DFT results

Compound & Space group & System & measured & Theory & Result \\
\hline
monoclinic K$_2$TiBr$_4$I$_2$ & C2/m, no. 12 & - & - & r²SCAN & ρ$_{calc}$ 3.697 g/cm3; avg. NN distance r$_{NN}$ 2.775 Å; lattice parameter a 13.25 Å; lattice parameter b 7.461 Å; lattice parameter c 7.649 Å; cell angle beta (conventional cell) 123.8 degrees \\
PtSnSe3 & P1 & P1 order & - & r²SCAN+rVV10 & ρ$_{calc}$ 7.098 g/cm3; avg. NN distance r$_{NN}$ 2.474 Å; lattice parameter a 7.439 Å; lattice parameter b 7.460 Å; lattice parameter c 10.37 Å \\
La2InTe & R-3m & - & - & r²SCAN & ρ$_{calc}$ 6.157 g/cm3; avg. NN distance r$_{NN}$ 3.277 Å; lattice parameter a 4.447 Å; lattice parameter c 24.58 Å; mean bond length between the In site and its 6 nearest neighbours 3.300 Å \\
In2ScAl5N8 & Cm & - & - & r²SCAN & ρ$_{calc}$ 4.488 g/cm3; avg. NN distance r$_{NN}$ 1.932 Å; lattice parameter a 11.93 Å; lattice parameter b 3.248 Å; lattice parameter c 11.39 Å; cell angle beta (conventional cell) 119.0 degrees \\
monoclinic Cr$_2$HfTaC$_2$N$_2$ & C2/m, no. 12 & - & - & r²SCAN & ρ$_{calc}$ 10.35 g/cm3; avg. NN distance r$_{NN}$ 2.145 Å; lattice parameter a 9.905 Å; lattice parameter b 3.129 Å; lattice parameter c 10.85 Å; cell angle beta (conventional cell) 100.5 degrees \\
MnGeS3 & Cmcm & - & - & GGA-PBEsol & ρ$_{calc}$ 4.380 g/cm3; avg. NN distance r$_{NN}$ 2.393 Å; lattice parameter a 3.230 Å; lattice parameter b 11.15 Å; lattice parameter c 9.423 Å; average distance from the S site to the atoms in its nearest-neighbour shell 2.472 Å \\
orthorhombic ordered HgSe$_{0.8}$Te$_{0.2}$ & Immm, no. 71 & - & - & r²SCAN & ρ$_{calc}$ 9.715 g/cm3; avg. NN distance r$_{NN}$ 2.848 Å; lattice parameter a 4.079 Å; lattice parameter b 5.892 Å; lattice parameter c 20.57 Å; mean bond length between the Hg site and its 6 nearest neighbours 2.914 Å \\
triclinic C$_{10}$H$_6$Te$_2$ & P-1, no. 2 & - & - & HSE06+D3 & ρ$_{calc}$ 2.669 g/cm3; avg. NN distance r$_{NN}$ 1.260 Å; lattice parameter a 5.815 Å; lattice parameter b 8.136 Å; lattice parameter c 10.38 Å; mean bond length between the Te site and its 2 nearest neighbours 2.073 Å \\
tetragonal Fe$_6$TlSn & P4/mmm, no. 123 & without spin polarization & - & GGA-PBEsol & ρ$_{calc}$ 11.03 g/cm3; avg. NN distance r$_{NN}$ 2.584 Å \\
Au4Ga3P3 & P3m1 & - & - & r²SCAN & ρ$_{calc}$ 9.612 g/cm3; avg. NN distance r$_{NN}$ 2.569 Å; lattice parameter a 4.160 Å; lattice parameter c 12.56 Å; average distance from the P site to the atoms in its nearest-neighbour shell 2.899 Å \\
trigonal Cs$_2$ReF$_6$ & P-3m1, no. 164 & - & a = 6.32, c = 4.99 Å (trigonal) & GGA-PBEsol & ρ$_{calc}$ 5.608 g/cm3; avg. NN distance r$_{NN}$ 2.221 Å; lattice parameter a 6.241 Å; lattice parameter c 4.969 Å; mean bond length between the Cs site and its 12 nearest neighbours 3.156 Å \\
FeS2I & C2/m & - & - & GGA-PBEsol & ρ$_{calc}$ 5.285 g/cm3; avg. NN distance r$_{NN}$ 2.362 Å; lattice parameter a 6.012 Å; lattice parameter b 3.480 Å; lattice parameter c 7.679 Å; cell angle beta (conventional cell) 105.1 degrees \\